C in Fd-3m, in uniaxial strain normal to (100), lateral lattice held / r²SCAN (remark: past the first instability in r2SCAN) / in-plane normal stress (along [010], at the highest stress, positive in tension) -20.9 GPa / in-plane normal stress (perpendicular to [010] in the plane, at the highest stress, positive in tension) -20.9 GPa / shortest C-C distance (among the unstrained crystal's neighbours, at the highest stress) 1.76 Å / longest C-C distance (among the unstrained crystal's neighbours, at the highest stress) 1.76 Å
hexagonal GaN in P63mc, B4 structure, biaxial tension with εxx = εyy and σzz = 0, z ⊥ (10-10) / r²SCAN (remark: past the first instability in r2SCAN) / in-plane normal stress (along [-12-10], at the highest stress, positive in tension) 34.7 GPa / in-plane normal stress (perpendicular to [-12-10] in the plane, at the highest stress, positive in tension) 32.5 GPa / shortest Ga-N distance (among the unstrained crystal's neighbours, at the highest stress) 1.94 Å / longest Ga-N distance (among the unstrained crystal's neighbours, at the highest stress) 2.35 Å